First-principles data

Task: estimate the DFT-PBEsol result for the band of the Al-O stretch of OH bonded to Al (mixed with the motion of the slab's own bonds; one mode per cell) at the reacting site before the step O-H* + SiMe3(NMe2) → O-SiMe3* + HNMe2 on amorphous Al2O3 surface with 7.2 OH groups per nm² (cell area 1.1 nm²) (remark: one small patch, and a learned potential made the glass).
Answer: average bond length for the stretching mode 1.726 Å